| Crystal | Space group | Case | Method | Workfunction [eV] |
|---|---|---|---|---|
| (110) ZnRhRuV surface | F-43m, no. 216 | d_slab = 6.3 Å | hybrid DFT (HSE06) | 4.55 |
| TaNi4Al5 | P4/mmm | (110) surface, 8.0 Å film | hybrid DFT (HSE06) | 4.65 |